First-principles data

pyrite-type CdS₂
functional: r²SCAN+rVV10
K0: 71 GPa

Al₂Lu₄O (#139)
functional: DFT-r2SCAN
K0: 78 GPa

Be₂PN₃ (#36)
functional: DFT-PBE
K0: 217 GPa

Ce2Co3Ga (R-3m)
functional: DFT-PBE
K0: 121 GPa